Simulation summary

Q: What does HSE06-D3//r2SCAN+rVV10 give for ZrCl4 on fully dehydroxylated α-quartz SiO2(0001), closed by siloxane bridges (adsorbed without dissociation, 0.70/nm²) (remark: not checked against measurements)?
A: The adsorption energy (negative if bound) is -0.57 eV.

Task: estimate the HSE06 on r2SCAN geometries result for a Ga atom (bonded to 5 O; 2.37 Å from the defect) at interstitial H (charge -1; as a hydroxyl; nearest metals Ga at 2.4 Å, Zn at 2.5 Å, Ga at 3.1 Å, Ga at 3.6 Å and Zn at 3.6 Å) in InGaZnO4 (amorphous, low density, 5.24 g/cm³) (remark: such values missed their lab check; a learned potential made the glass; it may ionize in a larger cell; metals trap two of the electrons, and in HSE06 such forms are almost never as stable as charge +1; includes a lasting rearrangement of the glass; the sign means little, as η is near 1).
Answer: quadrupole coupling C_Q of ⁷¹Ga 11.1 MHz

Task: estimate the RPBE//rev-vdW-DF2 result for surface decomposition of SiBr3Cl* to SiBr3* + Cl* on the Si termination of TiSi2(111) in the C54 phase.
Answer: energy of the transition state relative to the gas-phase reactant 1.06 eV

Task: estimate the r2SCAN+rVV10 result for h-BN-like Al0.75Sc0.25N with 18.8% Hf and 6.25% compensating vacancies on the cation sublattice, constrained to be planar (zero external stress, random alloy modelled by one Al24Sc12Hf9N48 SQS).
Answer: volume per cation site 23.06 Å³ and c/a ratio 1.258

Q: What does LDA on r2SCAN+rVV10 geometries give for a free-standing (001) slab of polar orthorhombic (Pca21) HfO2 with 6 cation layers (c-axis polarization, 1×2 cell (52 Å²) containing 1 O vacancy and 1 Be in place of Hf, the dopants in the outermost cation plane on the P− side, with 2 OH⁻ adsorbed on P+ and 2 H⁺ on P−) (remark: the same calculation in r2SCAN+rVV10 missed its lab check; includes a lasting rearrangement of the host; the doped film is only metastable with the dopants in the middle)?
A: The segregation energy from the film's middle (negative if favorable) is -2.070 eV per Be.

Q: What does DFT-LDA give for Hf0.5Zr0.5O2 in the polar orthorhombic Pca2_1 structure with Gd replacing 12.5% and Ti replacing 6.25% of the cations, charge-balanced by vacancies on 3.12% of the O sites (unstressed, one Hf13Zr13Gd4Ti2O62 SQS, +P to −P along the lowest unconstrained path located, 32 f.u. switched) (remark: not checked against measurements; the polar phase is strongly distorted)?
A: The switching barrier is 64.8 meV per formula unit.

Task: estimate the r2SCAN+rVV10 result for a 5-atom nickel cluster supported on hydroxylated α-Al2O3(0001) bearing 15.3 bridging OH per square nanometre (lowest-energy geometry found, no chemical reaction with the support) (remark: this method missed its lab check; may include a change of the surface itself; a much lower form may have been missed).
Answer: energy to detach one atom as an isolated adatom 2.13 eV

Q: What does B2GP-PLYP-D3(BJ)//ωB97X-D3(BJ) give for the loss of Br⁻ from FeBr2 on gas-phase electron attachment to leave neutral FeBr (remark: not checked against measurements; a ground state's spin is unsure)?
A: The thermochemical threshold energy at 0 K is 0.79 eV.

Q: What does ωB97X-D3(BJ) give for gaseous AlCl3(OH2) (name: aquatrichloroaluminium)?
A: The zero-point energy is 0.831 eV, the lowest harmonic wavenumber is 106 cm-1 and the highest harmonic wavenumber is 3865 cm-1.

Task: estimate the PBE0-D3(BJ)//ωB97X-D3(BJ) result for the gas-phase dissociative electron attachment e⁻ + Rh(MeCp)2 → Rh(MeCp) + MeCp⁻ (remark: not checked against measurements).
Answer: thermochemical threshold energy at 0 K 2.20 eV

Task: estimate the PBE0-D3(BJ)/SMD//B3LYP-D4 result for Si–Ge bond oxidation by peracetic acid in water (Si(GeH3)2(OH)–GeH3 cluster model of SiGe) (3 extra explicit H2O, [etchant] = 1 M, multistep oxidation pathway) (remark: this method missed its lab check; ωB97M-V's barriers for Ge and SiGe are far above those from measured etch rates).
Answer: Gibbs energy barrier at 25 °C (largest rise from the reactants or any minimum reached first) 78.7 kJ/mol and log10 of the Eyring rate per bond in s⁻¹ (25 °C, 1 mol/L of etchant) -1.0

Task: estimate the r2SCAN meta-GGA result for substitutional F at the O site in a-InGaZnO with In:Ga:Zn = 1:1:2 (O site originally coordinated by two Ga (1.84, 1.88 Å) and one Zn (1.97 Å), Fermi level at the CBM, referenced to ½F2 and ½O2) (remark: a learned potential made the glass; not checked against measurements; one site in one model; includes a lasting rearrangement of the glass).
Answer: formation energy (charge +1) -0.92 eV